r2SCAN predicts that BiLiMg2Na2O6 (space group C2/m) has a closest Bi–O contact distance of 2.11 angstrom, a closest Mg–O contact distance of 2.11 angstrom, a closest Li–O contact distance of 2.30 angstrom and a closest Na–O contact distance of 2.32 angstrom.